| formula | symmetry | system | theory | remark | formation energy [eV/atom] |
|---|---|---|---|---|---|
| InAl4PSb4 | I-4, tetragonal | - | WC | doubtful: it includes the strain energy of another functional's geometry | -0.2 |
| GeAs2Te4 | R3m, rhombohedral | ordering with R3m symmetry, 30% of pairs unlike | MACE-MPA-0 (machine-learned potential) | doubtful: it includes the strain energy of another functional's geometry | -0.1 |
| InAl5P2As4 | P3m1, trigonal | - | DFT-HSE06 | - | -0.6 |
| LiMnIrO6 | P-31c, trigonal | - | DFT-PBEsol | doubtful | -1.2 |
| TaCr2MnO8 | Cm | - | DFT-PBEsol | - | -2.1 |
| Ti3MoN4 | R-3m, rhombohedral | - | DFT (LDA) | doubtful: it includes the strain energy of another functional's geometry | -2.0 |
| TlCdCrI6 | P312, trigonal | - | SevenNet-0 (machine-learned potential) | - | -0.7 |
| B4N3Sb | Amm2, orthorhombic | - | RPA@r2SCAN | - | -0.1 |